Crystal & Symmetry & Method & Bulk modulus under hydrostatic pressure [GPa] \\
\hline
Hf(CN2)2 (hafnium carbodiimide) & Pbcn & r2SCAN, under hydrostatic pressure & 18 \\
Mn6Ga2C & P4/mmm & r2SCAN, under hydrostatic pressure & 100 \\
Zr3WN6 & Cmc21 & r2SCAN, under hydrostatic pressure & 185 \\
Sc6WO12 & R-3 & r2SCAN, under hydrostatic pressure & 181 \\
GdVO4 & I41/amd & r2SCAN+U, under hydrostatic pressure & 132 \\